Computed values

Crystal	Space group	Case	observed	Method	Remark	Result
trigonal LaO6ScTe	#149	-	-	r2SCAN	-	cell volume per atom 14.1 Å³ per atom
Cd3BeSe4	P-43m	-	-	r2SCAN+rVV10	-	formation enthalpy -0.74 eV atom⁻¹
tetragonal BeCu2SnTe4	#82	-	-	Boltzmann equation in r2SCAN+rVV10	-	off-diagonal fraction κOD/κL at 300 K (BTE, r2SCAN) 0.58 %; κ_lat anisotropy (most conductive over least conductive direction) at T = 300 K in r2SCAN with a dispersion correction 1.17; κ_lat along the lowest-conductivity axis (T = 300 K, r2SCAN+rVV10) 8.34 W/mK; mean fractional phonon linewidth ⟨Γ/ω⟩ at T = 300 K from vdW-corrected r²SCAN 1.0 %; average lattice thermal conductivity at 300 K from the Boltzmann transport equation with r2SCAN 9.31 W/mK
hexagonal Co3Ge	#194	-	-	r2SCAN	-	formation enthalpy 0.06 eV atom⁻¹
monoclinic F4Li2Zn (40-1) surface	#12	-	-	r2SCAN	-	E_surf 0.41 J/m2
orthorhombic C7Mo2Sc5	#44	-	-	r2SCAN	-	formation enthalpy -0.47 eV atom⁻¹
Sc2MgO	R-3m	-	-	r2SCAN	-	electron-phonon resistivity at 300 K 49.8 uOhm cm
tetragonal In4MgSc3	#139	-	-	r2SCAN	-	cell volume per atom 22.1 Å³ per atom
HgBeS2	I-42d	(114) surface	-	r2SCAN	-	E_surf 0.54 J/m2
triclinic NiO24P6V4	#2	-	-	r2SCAN+U	-	computed energy gap 1.15 eV
monoclinic AsC2F13S (001) surface	#14	-	-	r2SCAN+rVV10	perhaps lowered by a distortion	E_surf 0.10 J/m2
tetragonal CuNa3O2 (101) surface	#136	-	-	r2SCAN	-	E_surf 0.52 J/m2
CoNi2B	Pnma	-	-	r2SCAN	-	B0 239 GPa
cation-ordered wurtzite N4WZn3	-	-	-	HSE06	-	lattice contribution to the a-axis thermal conductivity at 300 K (HSE06 + BTE) 36.26 W/mK; HSE06-BTE κl ∥ b at 300 K 32.81 W/mK; lattice part of the thermal conductivity parallel to c at 300 K (Boltzmann transport theory, HSE06 hybrid DFT) 40.81 W/mK; cutoff MFP giving half of the total lattice thermal conductivity at 300 K by the BTE with the HSE06 hybrid functional 223.2 nm; average isotopically pure lattice thermal conductivity at 300 K (BTE, HSE06) 40.55 W/mK; four-phonon scattering rate normalized to the total rate for heat-carrying phonons at 300 K (BTE at the HSE06 level) 7.7 %
hexagonal GeTi2	#189	-	-	phonons alone in r2SCAN, at 300 K	-	r2SCAN electron mean free path at 300 K, including any spin-orbit correction 6.8 nm; phonon-limited electrical resistivity at 300 K 35.87 uOhm cm
hexagonal As2Dy2Ni	#194	-	-	r2SCAN	-	formation enthalpy -1.43 eV atom⁻¹
orthorhombic Cu2S4SiZn	#31	-	band gap = 2.97 eV (wurtz-stannite, 300 K, indirect)	HSEsol	-	computed energy gap 2.67 eV
orthorhombic Ge2S	#63	-	-	optB86b-vdW	-	magnetic moment 0.00 μB/atom
antiperovskite Nd3InN	Pm-3m	(100) surface	-	r2SCAN	-	E_surf 1.04 J/m2
orthorhombic CaNb2O4	#57	-	-	PBE0, of the electrons alone, at long wavelengths	-	linear birefringence 1.181; refractive index 2.769
rhombohedral GeSb2Te4	#160	-	-	HSE06	-	computed Eg^dir 0.45 eV
tetragonal Al3Cr (111) surface	#139	-	-	r2SCAN	-	E_surf 1.52 J/m2
chalcopyrite CaGeN2	-	-	-	an optimally tuned hybrid (PBE-based, with a spin-orbit correction)	-	computed difference between the minimum direct gap and the fundamental gap with the optimally tuned hybrid functional 0.00 eV
orthorhombic AsIrS	#29	-	-	r2SCAN	-	B0 182 GPa